First-principles data

Q: What does r2SCAN on r2SCAN+rVV10 geometries give for a surface O atom (bonded to H and 3 La; 0.2 Å below the adsorbate-free surface's top heavy atom) beside the adsorbed product of the step O-H* + MoO2Cl2 → O-MoO2Cl* + HCl on hydroxylated hexagonal La2O3(0001), with 10.0 OH per nm² (coverage 0.83 per nm²) (remark: one of several forms of this termination; the surface is metastable, as it has a lower form; the product may have lower forms; a little less sure, as it converged slowly)?
A: The Bader charge of O with the core hole (hole charge included) is -0.86 e.

Task: estimate the HSE06 on r2SCAN geometries result for an In atom (bonded to 6 O; 2.86 Å from the defect) at interstitial H (charge +1; as a hydroxyl; nearest metals Zn at 2.6 Å, Zn at 2.6 Å, In at 2.8 Å, In at 2.9 Å and Ga at 3.2 Å) in amorphous InGaZnO4 of low density (5.24 g/cm³) (remark: such values missed their lab check, which had only other elements; a learned potential made the glass).
Answer: nuclear quadrupole interaction constant C_Q(¹¹⁵In) 279 MHz

Q: What does harmonic transition-state theory on rev-vdW-DF2 give for SiCl2(CH3)2(a) → SiCl(CH3)2(a) + Cl(a) on the Ni(111) facet (remark: this method missed its lab check on barriers; further bonds break past the saddle)?
A: The base-10 logarithm of the forward reaction rate constant in s⁻¹ at 200 °C is 6.9, the base-10 logarithm of the forward reaction rate constant in s⁻¹ at 300 °C is 7.8, the base-10 logarithm of the forward reaction rate constant in s⁻¹ at 400 °C is 8.5, the log10(k_rev/s⁻¹) at 300 °C, per site at unit coverages is -1.5 and the log₁₀ of the surface reaction probability per collision from the gas phase at 300 °C is -3.9.

Q: What does HSE06 on r2SCAN geometries give for an In atom (bonded to 6 O; 2.81 Å from the defect) at an O vacancy holding one H (charge -1; as H on metal; the missing O was bonded to 3 In and 1 Zn; nearest metals Zn at 1.8 Å, In at 1.8 Å, In at 2.2 Å, Zn at 2.9 Å and In at 3.2 Å) in amorphous In-Zn-O with In:Zn = 2:1 (remark: such values missed their lab check, which had only other elements; a learned potential made the glass; it may ionize in a larger cell; metals trap two of the electrons, and in HSE06 such forms are almost never as stable as charge +1; the sign means little, as η is near 1)?
A: The nuclear quadrupole interaction constant C_Q(¹¹⁵In) is 269 MHz.

Task: estimate the a mean-field microkinetic model on r2SCAN+rVV10//rev-vdW-DF2 (worse than guessing on published processes) result for thermal ALD of Rh on Rh(111) from Rh(C2H4)2Cp, then O3, then H2 (doses: 10 Pa for 2 s then 100 Pa for 10 s then 100 Pa for 10 s, with 5 s purges) (remark: this model missed its lab check; the model has no sink for the precursor's carbon, so any that stays limits growth; the slab's lower magnetic state isn't used; self-limited growth).
Answer: net growth per cycle (GPC) of Rh at 100 °C 0.29 atoms/nm², net growth per cycle (GPC) of Rh at 200 °C 1.9 atoms/nm², net growth per cycle (GPC) of Rh at 300 °C 2.0 atoms/nm² and net growth per cycle (GPC) of Rh at 400 °C 2.1 atoms/nm²

Task: estimate the ωB97M-V//r2SCAN+rVV10 result for the reaction C8H18O3P* + H* → OctPO3H2 at a full inhibitor layer of octylphosphonic acid (bound by OctPO3H2 + OH* → PC8H18O3* + H2O; 0.7 per nm²) on methylated amorphous SiO2 as a model for SiOCH, with 2.8 Si–CH3 nm⁻² and 1.4 OH nm⁻² (in-plane cell area 1.45 nm²) (remark: r2SCAN+rVV10 missed its lab check on layers' densities and losses; crowded by its periodic images; one patch of a glass that a learned potential made; the products lie above the transition state; the saddle may be that of another motion; the slab may have a lower form).
Answer: energy barrier to reaction 0.94 eV

Task: estimate the r2SCAN+rVV10 result for the etch step F2(g) → F (on a further Si) + F (on its neighbour Ge and a further Si), with the surface's Ge-Si parted (the first reaction of F2 near the Ge-Ge back bond of (*Ge)2GeF2; once the site has reacted with 1 F2) on Si0.5Ge0.5(100)-(2×1), with one F on each dimer atom (1.22 nm² cell) (remark: one random arrangement of the alloy).
Answer: ΔZPE_ads (before reaction) 0.02 eV and zero-point energy correction to the reaction energy, from separated reactants to product 0.05 eV

Q: What does DFT (PBEsol) give for diffusion of the Ti self-interstitial along the (101) twin boundary in C54 TiSi2 (with a the shortest axis and c the longest) (remark: not checked against measurements)?
A: The segregation energy relative to the same defect in bulk TiSi2 (negative = favourable) is 0.02 eV.

Q: What does HSE06//r2SCAN+rVV10 give for the removal of one surface atom as SiH4(g) on silicon (111) surface, fully hydrogen-terminated with one H per top Si atom, after adsorbing 5.2 H per nm² (1.15 nm² slab cell) (remark: not checked against measurements; a rebuilt layer, which a real surface needn't reach; an upper bound)?
A: The removal energy at the easiest site found, with any ligands taken from the surface is 2.35 eV.

Q: What does transition-state theory with Eckart tunneling on PW6B95-D3(BJ)//ωB97X-D3(BJ) give for the formation of RhH(Me-amd)(NH2)(CO)2 from Rh(Me-amd)(CO)2 and NH3 by gas-phase oxidative addition (Me-amd: N,N'-dimethylacetamidinate) (remark: the same calculation in ωB97M-V missed its lab check on rates; may be far slower at low pressure)?
A: The log₁₀ of the second-order rate constant (cm³ molecule⁻¹ s⁻¹) in the infinite-pressure limit at 100 °C is -39.2, the log₁₀ of the second-order rate constant (cm³ molecule⁻¹ s⁻¹) in the infinite-pressure limit at 200 °C is -33.8, the log₁₀ of the second-order rate constant (cm³ molecule⁻¹ s⁻¹) in the infinite-pressure limit at 300 °C is -30.3 and the log₁₀ of the second-order rate constant (cm³ molecule⁻¹ s⁻¹) in the infinite-pressure limit at 400 °C is -27.7.

Q: What does r2SCAN+rVV10 give for Sc in place of Al paired with O in place of N at the 180° domain wall on (21-30) in wurtzite AlN (an IDB* with a kink every 2½ cells, whose step moves those kinks, charge +1, defect at (0.333, 0.667, 0) and (-0.333, 0.333, 0) of the non-polar parent's cell, one defect per 123 Å² of wall) (remark: not checked against measurements; uncorrected for its images' field, which can attract the wall)?
A: The defect binding energy at the domain wall, where positive values favour binding is 0.209 eV and the absolute difference in defect energy between the two domains is 0.000 eV.

Task: estimate the r2SCAN+rVV10 result for a Mo atom (bonded to 5 Cl, and to 3 Ru of the surface) of intact adsorbed MoCl5 on clean Ru(0001) (at a coverage of 0.99/nm²).
Answer: shortest Mo–Cl bond length 2.34 angstrom, max. Mo-Cl bond distance 2.59 angstrom, smallest r(Mo–Ru) to a substrate atom 2.47 angstrom, longest Mo–Ru(surf) bond length 2.91 angstrom and height z (z = 0 at the top heavy atom of the adsorbate-free surface) 2.2 angstrom

Q: What does r2SCAN + T-matrix and Boltzmann transport give for substitutional Sn on the Al site in AlN (charge state +1, free-carrier scattering neglected, defect concentration 1 × 10²⁰ cm⁻³, directionally averaged) (remark: this method missed its lab check on dopants that give free carriers; the defect's scattering is probably a little low)?
A: The lattice thermal conductivity at 300 K with defect scattering from force-constant changes only is 275 W/(m K).

Q: What does detailed balance with unit sticking on rev-vdW-DF2 give for MoO2 adsorbed on Si-terminated hexagonal MoSi2(10-11) (remark: this method missed its lab check on binding energies)?
A: The log10(k_des/s⁻¹) at 200 °C is -44.3, the log10(k_des/s⁻¹) at 300 °C is -33.3 and the log10(k_des/s⁻¹) at 400 °C is -25.6.

Task: estimate the r2SCAN+rVV10 result for polar orthorhombic ZrO2 (space group Pca2_1) with 3.12% of the cations replaced by Y and 3.12% by V (0 GPa, Zr30YVO64 quasirandom supercell, single configuration) (remark: not checked against measurements).
Answer: a-axis lattice constant 5.293 angstrom, unit-cell dimension along the b axis 5.062 angstrom and c 5.088 angstrom

Q: What does r2SCAN+rVV10 give for Li and P co-doped wurtzite GaN (8.33% and 8.33% of cation sites, respectively) (0 GPa, Ga40Li4P4N48 quasirandom supercell, single configuration)?
A: The ECN(N) is 3.5 and the average bond distance of N to its bonded neighbors is 1.882 angstrom.

Q: What does RPBE//rev-vdW-DF2 give for the formation of MoO(OH)* and Cl* from MoO(OH)Cl* on the Mo/N-terminated β-Mo2N(001) slab?
A: The forward barrier Ea,fwd, referenced to the adsorbed reactant is 0.12 eV.

Q: What does rev-vdW-DF2//r2SCAN+rVV10 give for the reaction RuO4 → RuO4* (in which the surface's Si-N bond parts) at a full inhibitor layer of 2,2,6,6-tetramethyl-3,5-heptanedione (enol) (bound by Hthd + NH2* → C11H19O2* + NH3; 1.7 per nm²), less one molecule per cell, on amorphous Si3N4 with 4.3 NH2 and 4.3 NH per nm² (1.16 nm² cell) (remark: not checked against measurements; from a constrained structure, not a true saddle; its edge-sharing tetrahedra may be unusually reactive; one patch of a glass that a learned potential made; the reference layer relaxed to a lower form; the slab has a lower form)?
A: The ΔE‡ relative to the separated reactants is 3.62 eV, the activation barrier from the adsorbed state is 4.29 eV and the transition-state destabilization by the inhibitor (positive if raised), inhibited minus uninhibited surface at their respective best sites is 3.29 eV.

Task: estimate the CCSD(T)//PBE0-D3(BJ) result for the gas-phase reaction MoBr4 + H2 → MoHBr3 + HBr (remark: not checked against measurements).
Answer: enthalpy of reaction at 298 K 104.5 kJ/mol

Task: estimate the transition-state theory on optB88-vdW//r2SCAN+rVV10 result for HfCl4 adsorbed on a full inhibitor layer of butanethiol (bound by BuSH + OH* → C4H9S* + H2O; 3.3 per nm²) on amorphous HfO2 with 6.7×10¹⁴ OH/cm² (in-plane cell area 1.19 nm², pressure of the gas 10 Pa) (remark: not checked against measurements; one patch of a glass that a learned potential made; with estimated vibrations).
Answer: lg θeq for molecular adsorption at 250 °C, with no reactions considered -0.2

Q: What does ωB97M-V/SMD//B3LYP-D4 with 12 explicit outer waters plus a DLPNO-CCSD(T) correction found without them give for the aqueous-phase deprotonation step [Ta(C4H4O6)(OH)3(H2O)] → [Ta(C4H3O6)(OH)3]⁻ + H2O + H⁺ (ligand, in any protonation state: L-tartrate) (remark: the same calculation in ωB97M-V/SMD missed its lab check; the method's mean absolute error on like measurements is 1.9 log units)?
A: The acidity constant pK_a at 25 °C is -0.1.

Task: estimate the transition-state theory on r2SCAN+rVV10 result for a Si adatom on Ta(110) (remark: this method missed its lab check on barriers).
Answer: Γ_hop per path in the easiest direction at 25 °C 0.25 s⁻¹, Γ_hop per path in the easiest direction at 100 °C 130 s⁻¹, Γ_hop per path in the easiest direction at 250 °C 150000 s⁻¹ and Γ_hop per path in the easiest direction at 400 °C 7.6e+06 s⁻¹

Q: What does ωB97M-V//ωB97X-D3(BJ) give for e + SnCl3(NC4H8) → Cl + SnCl2(NC4H8)+ + 2e (dissociative ionization, gas phase) (ligand: pyrrolidino) (remark: not checked against measurements)?
A: The thermochemical onset at 0 K is 11.17 eV.

Q: What does r2SCAN-D4//PBE0-D3(BJ) give for the gas-phase reaction WOF4 → WOF3 + F?
A: The enthalpy of reaction at 298 K is 553.6 kJ/mol.

Task: estimate the PBEsol ΔSCF on r2SCAN+rVV10 geometries result for an As atom (bonded to 3 H, and to Co of the surface) of intact adsorbed AsH3 on clean CoSi2(111) with the surface stacking sequence Si/Co/Si (at a coverage of 0.91/nm²) (remark: not checked against measurements).
Answer: XPS chemical shift of As 3d5/2 vs. As bonded to 3 H in AsH3(g) (adsorbate-free surface work function added) -1.21 eV

Q: What does ωB97M-V//ωB97X-D3(BJ) give for gas-phase ligand exchange between Ir(CH2CHCH2)(CO)3 and Al(CH3)3 to form Ir(CH3)(CO)3 and Al(CH2CHCH2)(CH3)2 (remark: not checked against measurements; part of the path wasn't followed, so the barrier may be higher; a lower saddle may exist)?
A: The activation enthalpy at 298 K relative to the separated reactants on the singlet surface is 64.7 kJ/mol.

Q: What does LAK on r2SCAN geometries give for a Zn atom (bonded to 4 O; to 5 O without the defect; 2.19 Å from the defect) at an O vacancy holding one H (charge +1; as H on metal; the missing O was bonded to 3 In and 1 Zn; nearest metals In at 2.0 Å, In at 2.2 Å, Zn at 2.2 Å, In at 2.7 Å and In at 3.5 Å) in amorphous In-Ga-Zn oxide (In:Ga:Zn = 5:1:3) (remark: such values missed their lab check; a learned potential made the glass)?
A: The ⁶⁷Zn NQCC (C_Q) is 27.7 MHz.

Q: What does rev-vdW-DF2 give for HfCp(NMe2)3 adsorbed on bare Ir(111) (adsorbed as the whole molecule, 0.98 per square nanometre) (remark: the same calculation in r2SCAN+rVV10 missed its lab check)?
A: The electronic adsorption energy ΔE_ads, exothermic negative is -2.51 eV.

Q: What does hybrid DFT (HSE06) give for Gd-doped wurtzite Al0.75Sc0.25N with Gd on 4.17% of cation sites (stress-free, Al34Sc12Gd2N48 SQS supercell, one configuration, monodomain) (remark: the same calculation in r2SCAN+rVV10 missed its lab check)?
A: The piezoelectric strain coefficient d33 is 15.3 pm/V, the piezoelectric strain coefficient d31 is -5.8 pm/V, the piezoelectric strain coefficient d15 is -2.9 pm/V and the d33,f of a substrate-clamped film along the c axis is 9.17 pm/V.

Task: estimate the HSE06 on r2SCAN geometries result for the γ-line for a rigid shift of 1/2[1-10] on the (111) plane of AlAs in #216 (shuffle set, free-electron concentration of 2×10²⁰ cm⁻³) (remark: not checked against measurements).
Answer: γ_usf, relaxed parallel as well as perpendicular to the slip plane 1082 mJ/m²

Task: estimate the r2SCAN-D4/SMD//B3LYP-D4 with no outer waters result for the aqueous conversion of [TaO(C2HO4)(C2O4)(H2O)2] (pentagonal bipyramidal, singlet, ligand bound by 4 carboxyl O, protonated at carboxyl O) to [Ta(C2O4)2(OH)(H2O)2] (pentagonal bipyramidal, singlet, ligand bound by 4 carboxyl O) (balanced by liquid water; ligand, in any protonation state: oxalate) (remark: not checked against measurements).
Answer: ΔG° at 25 °C -9.7 kJ/mol

Task: estimate the r2SCAN ΔSCF on r2SCAN+rVV10 geometries result for a surface Mo atom (bonded to 2 O and 10 Mo, and to Cl of the adsorbate; 1.1 Å below the adsorbate-free surface's top heavy atom) beside reacted Si(nPr)Cl3 (split into C3H7Cl2Si (on O) and Cl (on Mo)) on Mo(110)-(2×1) with 0.5 ML of O in threefold hollow sites (at a coverage of 0.89/nm²) (remark: its lab check passed, but had no case like this; other products may be lower).
Answer: EB(Mo 3d5/2) (EF = 0, calibrated to one experimental line) 228.31 eV, molybdenum 3d5/2 core-electron binding energy shift (ΔCEBE) from the same level in the substrate 0.41 eV, Mo 3d5/2 initial-state shift vs. the substrate line 0.56 eV and final-state relaxation term in BE(Mo 3d5/2) − BE(substrate Mo 3d5/2) -0.15 eV